DFT results

Compound	System	Theory	Remark	Result
hydroxyl-terminated alpha-Al$_2$O$_3$(0001) with 5.1 terminal and 5.1 bridging OH groups per square nanometer	surface O atom (bonded to 2 H; accepting an H bond from O, donating an H bond to F, donating an H bond to O; 0.2 Å above the adsorbate-free surface's top heavy atom) beside reacted HF (split into F (on Al) and H2O (with OH from the slab, with no bond to the surface)), coverage 0.73 per nm²	r2SCAN ΔSCF on r2SCAN+rVV10 geometries	its lab check passed, but had no case like this; other products may be lower	E$_B$(O 1s) (adsorbate-free surface E$_{vac}$ = 0, calibrated to one experimental line) 538.59 eV; O 1s chemical shift referenced to the substrate's own O 1s line 2.07 eV; ΔBE_initial(O 1s) vs. substrate peak 0.78 eV; core-hole screening contribution to the O 1s BE shift relative to the substrate signal 1.29 eV
hydroxylated monoclinic ZrO2(-111), with 4.5 bridging OH per nm²	surface O atom (bonded to 3 Zr, and to B of the adsorbate; 1.0 Å below the adsorbate-free surface's top heavy atom) beside the adsorbed product of the step O-H* + BCl3 → O-BCl2* + HCl, coverage 0.75 per nm²	PBEsol ΔSCF on r2SCAN+rVV10 geometries	its lab check passed, but had no case like this; the product may have lower forms	E$_B$(O 1s) (adsorbate-free surface E$_{vac}$ = 0, calibrated to one experimental line) 535.74 eV; O 1s chemical shift referenced to the substrate's own O 1s line 0.91 eV
orthorhombic Hf0.5Zr0.5O2 between TiN(111) electrodes with 5.6 more O per nm²	O atom (bonded to 2 Hf at 2.11 to 2.33 Å, 1 Zr at 2.21 Å and 1 La at 2.36 Å; bonded to the added La; 4.1 Å into the orthorhombic Hf0.5Zr0.5O2 from the electrode's outer plane that the polarization points away from) at La on Zr's site (2.9 Å into the orthorhombic Hf0.5Zr0.5O2 from the electrode's outer plane that the polarization points away from) in a stack	LAK ΔSCF on r2SCAN geometries	atoms' shifts narrowly missed their lab check; one small model of the interface; the oxide has a head-to-head domain wall; the oxide's binding energies are probably too high	Fermi-level-referenced O 1s binding energy (calibrated with one measured line) 531.31 eV
Si(100)-(2×1), with one F on each dimer atom	O atom (in CO2; bonded to C) of reacted CO2 (inserted into a surface Si-Si bond), coverage 0.85 per nm²	r2SCAN ΔSCF on r2SCAN+rVV10 geometries	other products may be lower; less sure, as electrons probably drifted into a level that the hole pulls down	E$_B$(O 1s) (adsorbate-free surface E$_{vac}$ = 0, calibrated to one experimental line) 537.24 eV
W(110) slab with a p(2×1) array of O adatoms in threefold-coordinated hollows (½ monolayer)	O atom (in OH; bonded to H, and to 3 W of the surface) of the adsorbed product of the step H2O → OH* + H* (H2O dissociates at a bond to H), coverage 0.88 per nm²	PBEsol ΔSCF on r2SCAN+rVV10 geometries	its lab check passed, but had no case like this; the product may have lower forms	O 1s core-level binding energy relative to E$_F$ (calibrated against one experimental peak) 532.56 eV
α-cristobalite SiO$_2$(101) with a surface NH$_2$ density of 4.9 nm⁻²	O atom (in C4H10AlO; bonded to C and Al; accepting an H bond from N) of the adsorbed product of the step N-H* + AlMe2(OiPr) → N-AlMe(OiPr)* + CH4, coverage 0.61 per nm²	r2SCAN ΔSCF on r2SCAN+rVV10 geometries	its lab check passed, but had no case like this; one of several forms of this termination; the surface is metastable, as it has a lower form; the product may have lower forms	E$_B$(O 1s) (adsorbate-free surface E$_{vac}$ = 0, calibrated to one experimental line) 535.05 eV; O 1s chemical shift referenced to the substrate's own O 1s line -1.30 eV; ΔBE_initial(O 1s) vs. substrate peak -1.10 eV; core-hole screening contribution to the O 1s BE shift relative to the substrate signal -0.20 eV
hydroxylated monoclinic HfO2(-111), with 2.3 terminal OH and 2.3 bridging OH per nm²	O atom (in C8H18HfO2; bonded to C and Hf) of the adsorbed product of the step O-H* + O-Hf(OtBu)3* → (O)2Hf(OtBu)2* + tBuOH (earlier: Hf(OtBu)4 binds at O-H and loses OtBu as tBuOH), coverage 0.76 per nm²	PBEsol ΔSCF on r2SCAN+rVV10 geometries	its lab check passed, but had no case like this; the product may have lower forms	E$_B$(O 1s) (adsorbate-free surface E$_{vac}$ = 0, calibrated to one experimental line) 536.16 eV; O 1s chemical shift referenced to the substrate's own O 1s line 0.81 eV
bare Cu(111) surface	O atom (bonded to C and Si; one of 3 alike) of intact adsorbed (3-aminopropyl)triethoxysilane, coverage 0.67 per nm²	RPBE ΔSCF on r2SCAN+rVV10 geometries	its lab check passed, but had no case like this; the hole is probably overscreened in this small cell	O 1s core-level binding energy relative to E$_F$ (calibrated against one experimental peak) 532.23 eV